Simulation summary

formula; case; theory; remark; piezoelectric constant e33 [C/m²]; piezoelectric constant e31 [C/m²]; piezoelectric constant e32 [C/m²]; piezoelectric constant e15 [C/m²]; piezoelectric constant e24 [C/m²]
polar orthorhombic (Pca21) Hf0.75Zr0.25O2 with Ga on 6.25% of the cation sites and compensating vacancies on 1.56% of the O sites; stress-free, one quasi-random Hf23Zr7Ga2O63 cell, single domain, axis 1 the long one and 3 along the polarization as counted from fluorite; r2SCAN+rVV10; not checked against measurements; -1.31; -1.74; -1.59; -0.30; 0.78